{"formula": "YPt5Al2", "sg": "I4/mmm", "xc": "HSE", "second-order elastic constant C33 [GPa]": 270.4, "second-order elastic constant C44 [GPa]": 93.30, "Poisson's ratio ν_H in the Hill approximation": 0.315, "longitudinal sound velocity v_l (polycrystalline) [km s⁻¹]": 4.476, "polycrystalline transverse sound velocity [km s⁻¹]": 2.328, "Θ_D (elastic) [K]": 309.8}
{"formula": "NiAlH6", "sg": "R-3", "xc": "GGA-PBEsol", "second-order elastic constant C33 [GPa]": 126.2, "second-order elastic constant C44 [GPa]": 26.62, "Poisson's ratio ν_H in the Hill approximation": 0.155, "longitudinal sound velocity v_l (polycrystalline) [km s⁻¹]": 5.197, "polycrystalline transverse sound velocity [km s⁻¹]": 3.320, "Θ_D (elastic) [K]": 563.7}
{"formula": "MgLu2HfO6", "sg": "R-3", "xc": "DFT-LDA", "second-order elastic constant C33 [GPa]": 135.2, "second-order elastic constant C44 [GPa]": 49.04, "Poisson's ratio ν_H in the Hill approximation": 0.253, "longitudinal sound velocity v_l (polycrystalline) [km s⁻¹]": 5.016, "polycrystalline transverse sound velocity [km s⁻¹]": 2.885, "Θ_D (elastic) [K]": 416.5}
{"formula": "LuScTe", "sg": "P4/nmm", "xc": "GGA-PBEsol", "second-order elastic constant C33 [GPa]": 120.4, "second-order elastic constant C44 [GPa]": 40.72, "isotropically averaged Drude plasma energy [eV]": 3.259, "unscreened plasma energy in the basal plane [eV]": 3.453, "free-carrier plasma energy in the c direction [eV]": 2.832, "direction-averaged ρλ [10⁻¹⁶ Ω m²]": 16.82}
{"formula": "ordered Sr0.75Ca0.25Cl2", "sg": "I4/mmm", "xc": "HSE12s", "second-order elastic constant C33 [GPa]": 77.01, "second-order elastic constant C44 [GPa]": 8.35, "Poisson's ratio ν_H in the Hill approximation": 0.337, "longitudinal sound velocity v_l (polycrystalline) [km s⁻¹]": 4.382, "polycrystalline transverse sound velocity [km s⁻¹]": 2.172, "Θ_D (elastic) [K]": 240.2}
{"formula": "V4GaC2As", "sg": "P-6m2", "xc": "GGA-PBEsol", "second-order elastic constant C33 [GPa]": 330.0, "second-order elastic constant C44 [GPa]": 168.7, "Poisson's ratio ν_H in the Hill approximation": 0.233, "longitudinal sound velocity v_l (polycrystalline) [km s⁻¹]": 7.495, "polycrystalline transverse sound velocity [km s⁻¹]": 4.422, "Θ_D (elastic) [K]": 644.9}
{"formula": "Sr2LaBiO6", "sg": "R-3", "xc": "HISS", "second-order elastic constant C33 [GPa]": 173.7, "second-order elastic constant C44 [GPa]": 50.38, "Poisson's ratio ν_H in the Hill approximation": 0.301, "longitudinal sound velocity v_l (polycrystalline) [km s⁻¹]": 5.464, "polycrystalline transverse sound velocity [km s⁻¹]": 2.917, "Θ_D (elastic) [K]": 386.6}
{"formula": "CaRu2SiGe", "sg": "I4mm", "xc": "GGA-PBEsol", "second-order elastic constant C33 [GPa]": 166.8, "second-order elastic constant C44 [GPa]": 56.78, "isotropically averaged Drude plasma energy [eV]": 2.908, "unscreened plasma energy in the basal plane [eV]": 3.281, "free-carrier plasma energy in the c direction [eV]": 1.958, "direction-averaged ρλ [10⁻¹⁶ Ω m²]": 23.96}
{"formula": "ScTaAg8", "sg": "P4/m", "xc": "GGA-PBEsol", "second-order elastic constant C33 [GPa]": 161.0, "second-order elastic constant C44 [GPa]": 76.68, "Poisson's ratio ν_H in the Hill approximation": 0.335, "longitudinal sound velocity v_l (polycrystalline) [km s⁻¹]": 4.256, "polycrystalline transverse sound velocity [km s⁻¹]": 2.123, "Θ_D (elastic) [K]": 276.4}
{"formula": "PdNiSn4", "sg": "P4/mmm", "xc": "GGA-PBEsol", "second-order elastic constant C33 [GPa]": 129.7, "second-order elastic constant C44 [GPa]": 24.31, "Poisson's ratio ν_H in the Hill approximation": 0.348, "longitudinal sound velocity v_l (polycrystalline) [km s⁻¹]": 3.890, "polycrystalline transverse sound velocity [km s⁻¹]": 1.876, "Θ_D (elastic) [K]": 223.3}
{"formula": "AuAgCl6", "sg": "R-3", "xc": "GGA-PBEsol", "second-order elastic constant C33 [GPa]": 44.60, "second-order elastic constant C44 [GPa]": 13.69, "Poisson's ratio ν_H in the Hill approximation": 0.284, "longitudinal sound velocity v_l (polycrystalline) [km s⁻¹]": 2.551, "polycrystalline transverse sound velocity [km s⁻¹]": 1.401, "Θ_D (elastic) [K]": 161.7}
{"formula": "RaPbWO6", "sg": "P312", "xc": "GGA-PBEsol", "second-order elastic constant C33 [GPa]": 74.20, "second-order elastic constant C44 [GPa]": 26.02, "Poisson's ratio ν_H in the Hill approximation": 0.342, "longitudinal sound velocity v_l (polycrystalline) [km s⁻¹]": 3.764, "polycrystalline transverse sound velocity [km s⁻¹]": 1.843, "Θ_D (elastic) [K]": 240.1}
{"formula": "Pt3ZnGa2", "sg": "P4/mmm", "xc": "GGA-PBEsol", "second-order elastic constant C33 [GPa]": 358.0, "second-order elastic constant C44 [GPa]": 32.81, "Poisson's ratio ν_H in the Hill approximation": 0.440}
{"formula": "CsRbHCl", "sg": "R3m", "xc": "GGA-PBEsol", "second-order elastic constant C33 [GPa]": 20.59, "second-order elastic constant C44 [GPa]": 10.00, "Poisson's ratio ν_H in the Hill approximation": 0.257, "longitudinal sound velocity v_l (polycrystalline) [km s⁻¹]": 2.612, "polycrystalline transverse sound velocity [km s⁻¹]": 1.494, "Θ_D (elastic) [K]": 153.5}
{"formula": "Y5Mg", "sg": "P-6m2", "xc": "GGA-PBEsol", "second-order elastic constant C33 [GPa]": 74.59, "second-order elastic constant C44 [GPa]": 20.07, "isotropically averaged Drude plasma energy [eV]": 2.619, "unscreened plasma energy in the basal plane [eV]": 2.883, "free-carrier plasma energy in the c direction [eV]": 1.988, "direction-averaged ρλ [10⁻¹⁶ Ω m²]": 17.00}
{"formula": "HfNi2Si2", "sg": "I4/mmm", "xc": "GGA-PBEsol", "second-order elastic constant C33 [GPa]": 297.4, "second-order elastic constant C44 [GPa]": 100.4, "Poisson's ratio ν_H in the Hill approximation": 0.308, "longitudinal sound velocity v_l (polycrystalline) [km s⁻¹]": 5.839, "polycrystalline transverse sound velocity [km s⁻¹]": 3.073, "Θ_D (elastic) [K]": 432.6}